Calculated properties

## LiSe2Tl (I-42d, no. 122), (110) face, thickness t = 4.2 Å
DFT-HSE06 results
computed E_gap: 2.34 eV

## AgCoF4 (Cmmm), (010) surface, 7.2 Å film
PBEsol+DMFT results
remark: not the ground state
computed E_gap: 0.00 eV

## Ba2MgP2 (Cmc21, no. 36), (100) face, thickness t = 8.9 Å
DFT-PBEsol results
computed E_gap: 0.72 eV

## YWN3 (C2/c), (001) surface, 8.7 Å film
DFT-HSE06 results
computed E_gap: 2.57 eV